crystal & symmetry & case & theory & binding energy of one added H atom [eV] & volume that one added H atom takes up [Å³] & change of the cell's net moment with one H atom added [μB] \\
\hline
Ni2ZrSn & Fm-3m & interstitial H & DFT-r2SCAN & -0.41 & 3.5 & 0.00 \\